Sc2S3 [C2/c, No. 15] by r2SCAN+rVV10 => density 2.95 g/cm³, cohesive energy 5.72 eV/atom; vs measured: Sc2S3 (Fddd): cohesive energy = 5.71 eV per atom (heats of formation); Sc2S3 (orthorhombic, Fddd): density = 2.96 g/cm³ (powder, x-ray diffraction)
Mo4RhB4 [P-4m2, No. 115] by r²SCAN => volume 10.8 Å³ per atom
SrLaCuN2 [P-3m1, No. 164] by r²SCAN => density 5.06 g/cm³, energy above competing phases 105 meV/atom, cohesive energy 4.68 eV/atom
chalcopyrite AgGaS2 [I-42d, No. 122] by r²SCAN => shear modulus 20 GPa, Young's modulus 55 GPa; vs measured: shear modulus = 19 GPa, Young's modulus = 52 GPa
InVO4 [P2_1/c, No. 14] by r²SCAN => magnetic moment 0.00 μB per atom
NaCl-type TmSb by r²SCAN => shear modulus 43.8 GPa, Young's modulus 108 GPa
CuBeGaSe3 [Cm, No. 8] by the RPA on the bulk modulus (on r2SCAN's orbitals) => bulk modulus by the RPA 73 GPa
Fe11Ni9Si12 [Amm2] by r²SCAN => volume 11.2 Å³ per atom
GdCu3O3 [P2/c] by r2SCAN+rVV10 => magnetic moment 0.00 μB per atom
YRuVO6 [Pmna, No. 53] by r²SCAN => largest atomic moment 0.96 μB, magnetisation 0.00 T
Ca2BiO4 [Pbam, No. 55], (221) face by r²SCAN (remark: perhaps lowered by a distortion) => surface energy 0.66 J/m²
Zr6SnSi2 [P-62m, No. 189] by r²SCAN => volume 20.9 Å³ per atom